Calculated properties

Crystal; Symmetry; System; Theory; Remark; Result
atomic I adsorbed on Ni-terminated δ-Ni2Si(100) (axes b < a < c) precovered with 5.7 I per nm²; -; 1.05 nm² of surface per periodic cell; rev-vdW-DF2; -; "shortest interfacial I–Ni bond, adsorbate I to surface Ni 2.54 Å; shortest interfacial I–Si bond, adsorbate I to surface Si 2.78 Å"
a shorted capacitor of polar (Pca21) HfO2 (001) between Mo(110) electrodes; -; 8 cation planes thick, bcc Mo strained to fit the film, abrupt single-domain model, polarization counted from cubic fluorite, with 1/2 N added for each outermost cation at its top interface, polarized toward the top interface; PBEsol with a finer k-mesh on r2SCAN+rVV10 geometries; the same calculation in HSE06 missed its lab check; "Φn (P pointing away from the interface) 1.63 eV; electron Schottky barrier height with polarization pointing toward the interface 1.60 eV; hole SBH at the interface on the tail side of the polarization vector 2.74 eV; p-type SBH (polarization into the interface) 2.77 eV"
amorphous mixed oxide of indium, gallium and zinc in the atomic proportions 1:1:2; -; "In atom (bonded to 5 O; 3.01 Å from the defect) at interstitial H (charge -1; as H on metal; nearest metals Zn at 1.7 Å, Zn at 1.8 Å, Zn at 2.8 Å, Zn at 3.0 Å and In at 3.0 Å)"; r2SCAN; "not checked against measurements; a learned potential made the glass; usually not the lowest form at this charge; without the cell's charged background, about 0.2 eV higher per unit of positive charge; with the core hole its sign may differ"; "initial-state In 1s core-level binding energy shift relative to the In average in the defect-free film 0.12 eV; defect-induced initial-state shift in the In 1s binding energy of the same atom 0.04 eV"
vacant O site in amorphous In–Zn oxide (In:Zn = 1:3); -; EF at the CBM, referenced to ½O2; r2SCAN; "a learned potential made the glass; not checked against measurements"; sample-to-sample standard deviation of E_form at the most favourable site, charge state +2 0.29 eV
diffusion of the Si self-interstitial along the coincidence interface of Si-terminated NiSi2(111) with Ti-terminated TiN(111); -; commensurate 7:12 interface supercell, rotated 10.9°, TiN strained -2.8%/-2.8%; r2SCAN; "this method missed its lab check; an idealized interface; a path might leave an antisite behind"; "migration barrier along [-101] 1.76 eV; migration barrier along [1-21] 1.76 eV"
HF-induced splitting of TaO(OH)2-OTaO(OH)2 (Ta2O5 model cluster) at its Ta–O bond under aqueous conditions; -; 6 additional explicit H₂O, etchant at 1 mol L⁻¹, path starting with binding of the new group at the metal center; LC-ωPBE-D3(BJ)/SMD//B3LYP-D4; "this method missed its lab check; includes the metal's uptake of water; the metal may hold too few waters; forms with a further bridge, which can be much lower, were left out"; relative free energy of the product complex (PC) at 25 °C, with the sum of the isolated reactants set to zero -106.7 kJ/mol
rutile germanium dioxide; #136; rhodium dopant on a germanium site, M_tot = 2 μ_B at q = +1, M_tot = 1 μ_B at q = 0; r2SCAN + one-dimensional multiphonon theory with HSE06 coupling; "other routes probably dominate; such values missed their lab check badly, and real capture can be far faster"; direct NMP hole capture cross section, 300 K, charge state 0 8.7e-21 cm²
(111) surface of nickel with one adatom; -; reaction NiCl2* + pyridine(g) → NiCl2(py)* (py = pyridine) at the added Ni atom (originally bonded to 3 Ni), simulation cell with a 1.30 nm² cross-section parallel to the surface; RPBE//r2SCAN+rVV10; "not checked against measurements; a state may be metastable"; energy of reaction for ligand uptake 0.27 eV
α-cristobalite SiO2(101) with 4.9 single silanols per nm²; -; "band of the bend of OH bonded to Si (mixed with the Si-O stretch of OH bonded to Si; motion of the slab's own bonds; the higher in wavenumber of 2 such; one mode per cell) at the reacting site after the step Mo(CO)6 → Mo(CO)5* + CO, 1.6 nm² cell"; rev-vdW-DF2; "not checked against measurements; the product may have lower forms"; per-cell infrared absorption intensity for light polarized normal to the surface 3.1 km/mol
cubic Y2O3; Ia-3; F on O's site next to Hf on Y's site, charge -2, spin 1, on the Y site with 6 O at a mean 2.28 Å, about C1 symmetry, nucleus: F with 4 Y at 2.28 to 2.43 Å and 3 O at 2.56 to 2.61 Å, part of the defect, 4.16 Å from the atom with the most spin; r2SCAN on HSE06 geometries; in a test radical the isotropic part was over 25% off the all-electron value; "Fermi contact hyperfine constant for ¹⁹F 26.3 MHz; axial component b of the fluorine-19 hyperfine interaction (A∥ = a_iso + 2b) 5.29 MHz"
reaction (Cp)* → cyclo[CCHCHCHCH]* + H* on Al-terminated D023-ZrAl3(110); -; -; harmonic transition-state theory on RPBE//rev-vdW-DF2; -; "200 °C forward rate constant, log10(k/s⁻¹) -0.5; 300 °C forward rate constant, log10(k/s⁻¹) 1.8; 400 °C forward rate constant, log10(k/s⁻¹) 3.4; log10 of the site-normalized backward rate constant in s⁻¹ at unit coverages, 300 °C 3.4"
gaseous Nb(O)H(OiPr)2; -; name: hydridodiisopropoxooxoniobium; binary-encounter-Bethe (BEB) theory on G0W0 levels//ωB97X-D3(BJ); not checked against measurements; "maximum total electron-impact ionization cross section 27.1 Å²; electron kinetic energy at the ionisation cross-section peak (E_peak) 80 eV"
monoclinic hafnium oxide; #14; nitrogen interstitial neighboring a tin dopant on a hafnium site, charge state 0, total spin 1/2, approximate point group C1; r2SCAN on HSE06 geometries; -; "net spin magnetization summed over all Hf sites 0.03 electrons; net spin magnetization summed over all N sites 0.53 electrons; net spin magnetization summed over all O sites 0.45 electrons; net spin magnetization summed over all Sn sites 0.00 electrons"
InAl3As4; P-43m; Cu on In's site, an ordered alloy, with the pure elements as reservoirs; r2SCAN with HSE06 band edges + a polaron self-interaction correction; not checked against measurements; "defect formation enthalpy with the Fermi energy at midgap 1.66 eV; ground-state defect charge for EF − EV = Eg/2 -1 e"
c-boron nitride; -; hydrogen interstitial neighboring a boron vacancy defect, charge 0, spin 1, about C3v symmetry, nucleus: B with 4 N at 1.56 Å, 2.89 Å from the atom with the most spin, mean of 3 alike; DD-PBE0 on HSE06 geometries; -; "isotropic ¹¹B hyperfine coupling constant -1.14 MHz; b(¹¹B) (A∥ = a + 2b) 0.37 MHz; ¹¹B quadrupolar coupling constant CQ -0.01 MHz; spin-up minus spin-down electron count in the atom's Voronoi cell -0.002 electrons"
Hf2Si2O5N2 in the amorphous state; -; reaction Si-N + HCl → Si-Cl + H-N of one molecule with one Si-N bond, at one 1.7 Å bond picked for a low transition state, with the attacked Si bonded to 3 O and 1 N, and the leaving N to 2 Si and 2 Hf at angles of 88°, 121° and 142° to the bond, in the product; r2SCAN+rVV10; "a learned potential made the glass; the attacked bond doesn't fully break"; "r(Si_attacked–N_leaving) 1.81 Å; separation between the Si under attack and the incoming molecule's Cl 2.29 Å; interatomic distance between the reacting molecule's Cl and the migrating H 2.07 Å; internuclear distance r from the migrating H to the leaving-group N 1.05 Å"
*CH2CHCHCH2 → *CH2CHCHCH + *H on the Hf/N-terminated HfN(100) facet; -; -; harmonic transition-state theory on RPBE//rev-vdW-DF2; -; "200 °C forward rate constant, log10(k/s⁻¹) -5.5; 300 °C forward rate constant, log10(k/s⁻¹) -2.2; 400 °C forward rate constant, log10(k/s⁻¹) 0.1; log10 of the site-normalized backward rate constant in s⁻¹ at unit coverages, 300 °C 3.7; log₁₀ of the surface reaction probability per collision from the gas phase at 300 °C -7.4"
solid Y(C12H24N3)3 (C12H24N3 has SMILES CC(C)N=C([N-]C(C)C)N1CCCCC1); -; molecular solid in P-1, primitive cell of 2 formula units, assumed to pack like the corresponding cerium compound; r2SCAN-D4//rev-vdW-DF2; the same calculation in rev-vdW-DF2 missed its lab check on differences between like compounds; "static-lattice sublimation energy 157.3 kJ/mol; approximate solid-to-gas enthalpy change at 298 K (static energy change − 2RT) 152.3 kJ/mol; D4 dispersion contribution to the static sublimation energy 121.0 kJ/mol"
wurtzite GaN; P63mc; Li on Ga's site next to Mn on Ga's site, charge 0, spin 1, about Cs symmetry, nucleus: Mn with 4 N at 1.71 to 1.84 Å, part of the defect and with the most spin; PBEsol on HSE06 geometries; "not checked against measurements; the sign means little, as η is near 1"; ⁵⁵Mn quadrupole coupling constant CQ 14.1 MHz
the reaction RhO(MeCp)* → Rh(MeCp)* + O* on Rh(100); -; -; non-spin-polarized r2SCAN+rVV10//rev-vdW-DF2 in VASP; "the same calculation in rev-vdW-DF2 missed its lab check; these minima needn't be the lowest"; "intrinsic forward barrier from the minimum immediately before the transition state 0.250 eV; reverse reaction barrier, Eb,rev, from the minimum reached by downhill relaxation from the TS to the product side 0.084 eV"
uncovered (111) face of iridium; -; "Cl atom (bonded to W, and to Ir of the surface; Cl-W 2.40 Å, Cl-surface Ir 2.40 Å; one of 2 alike) of intact adsorbed WCl5, 0.98 nm⁻² coverage"; r2SCAN on r2SCAN+rVV10 geometries; -; "atoms-in-molecules (AIM) charge on Cl in the ground state -0.41 e; final-state Bader charge of Cl, including the core-hole charge 0.01 e; extra electrons in the adsorbate's Bader volumes with the core hole relative to the ground state (overestimate of charge transfer) 0.75"
otherwise unpassivated InN(10-10) surface; -; reaction Cl* + H* → HCl(g) (recombinative desorption) at two bonded surface atoms (In-Cl and N-H), cell cross-section 1.61 nm² parallel to the surface; HSE06-D3(BJ)//r2SCAN+rVV10; "r2SCAN+rVV10 missed its lab check on barriers; no saddle was found"; forward activation energy 3.40 eV
the aqueous cleavage of the Si-Si bond of Si(OH)3-SiH(SiH3)2 (a cluster model of silicon) by HF; -; 3 further explicit waters, etchant at 1 mol/L, associative path; LC-ωPBE-D3(BJ)/SMD//B3LYP-D4; this method missed its lab check; "G(reactant complex) − G(separated reactants) at 25 °C 20.7 kJ/mol; Gibbs free energy of the first transition state (Si-F bond formation) relative to the separated reactants at 25 °C 53.2 kJ/mol; Gibbs free energy of the first intermediate (adduct) relative to the separated reactants at 25 °C 40.2 kJ/mol; Gibbs free energy ΔG at 25 °C of the second transition state, in which the Si–Si bond breaks, referenced to infinitely separated reactants 80.3 kJ/mol; free energy of intermediate 2, with the bond cleaved and a new group on the centre, relative to the isolated reactants at 25 °C 56.6 kJ/mol; relative free energy of the product complex (PC) at 25 °C, with the sum of the isolated reactants set to zero -91.4 kJ/mol"
Ru; P63/mmc; cleavage through a sheet of Ni on Ru sites in the (0001) plane, 3.95 Ni per nm² or 1 per 4 primitive cells of the plane, neutral cell, cut between atomic planes 2.13 Å apart; r2SCAN+rVV10 on r2SCAN geometries; not checked against measurements; ideal work of separation to form two relaxed surfaces 6.18 J/m2
In-Zn-O in the amorphous phase (In:Zn at. ratio 2:1); -; "In atom (with a share of the trapped electrons; neighbours O at 2.07, 2.16, 2.23 and 2.24 Å; nearest metal In at 2.91 Å; 1.88 Å from the defect) at an O vacancy with one H 2.5 Å away (charge -1; as H on metal; the missing O was bonded to 4 In; the metals nearest to the vacant site are In at 1.6 Å, In at 1.9 Å, In at 2.4 Å, In at 2.6 Å and Zn at 3.6 Å)"; LAK on r2SCAN geometries; "such values missed their lab check, which had only other elements; a learned potential made the glass; it may ionize in a larger cell; metals trap two of the electrons, and in HSE06 such forms are almost never as stable as charge +1"; "nuclear quadrupole interaction constant C_Q(¹¹⁵In) 180 MHz; EFG asymmetry parameter η 0.73"
C2H5 adsorbed on a (110) molybdenum surface already carrying 2.3 acetylacetonate groups per square nanometer; -; 1.75 nm² cell, acac: acetylacetonate; RPBE//rev-vdW-DF2; "the same calculation in rev-vdW-DF2 missed its lab check on clean surfaces; the layer has a lower arrangement that the search missed; the clean surface's cell may differ in width"; adsorption energy penalty vs. the clean surface (positive = weaker binding) 0.63 eV
polar orthorhombic (Pca21) Hf0.5Zr0.5O2 with C on 3.12% of the anion sites and compensating vacancies on 3.12% of the O sites; -; stress-free, one quasi-random Hf16Zr16C2O60 cell; r2SCAN+rVV10; -; "effective coordination number around O 3.4; average bond distance of O to its bonded neighbors 2.139 Å"
Pd monomer at a close-packed step on Au(100); -; -; RPBE; -; energy at the lower step edge relative to the terrace -0.127 eV
amorphous mixed oxide of indium, gallium and zinc in the atomic proportions 2:3:1; -; O atom (bonded to 2 In, 1 Ga and 1 Zn at 2.02 to 2.37 Å), defect-free quenched configuration #6; r2SCAN with semicore states; "such values missed their lab check; a learned potential made the glass"; oxygen-17 quadrupolar coupling C_Q -0.50 MHz
chlorinated rutile TiO2(110), with 2.6 terminal Cl and 2.6 bridging Cl per nm²; -; reacted F2 (split into 2 × F (on Ti)), 0.87 nm⁻² coverage; r2SCAN on r2SCAN+rVV10 geometries; other products may be lower; change in the vacuum energy level from the adsorbate-free to the adsorbate-covered surface -0.10 eV
gaseous LaCl2(OSiMe3); -; name: dichloro(trimethylsiloxo)lanthanum; ωB97X-D3(BJ); -; "net atomic charge of lanthanum in the Hirshfeld scheme 1.01 e; per-atom Cl Hirshfeld charge -0.35 e; Hirshfeld charge on the trimethylsiloxo ligand -0.31 e"
beta-Ga2O3; C2/m; Ge on Ga's site next to interstitial H, charge 0, on the Ga site with 4 O at 1.84 to 1.87 Å; r2SCAN; -; "average Bader charge of 3 O atoms 1.9 Å from the defect center -1.30 e; Bader partial charge q on one gallium atom lying 2.2 Å from the defect center 1.89 e; average Bader charge of 2 O atoms 2.6 Å from the defect center -1.29 e; average Bader charge of 2 O atoms 2.8 Å from the defect center -1.29 e; average Bader charge of 2 Ga atoms 2.9 Å from the defect center 2.00 e; Bader partial charge q on one gallium atom lying 3.2 Å from the defect center 1.99 e"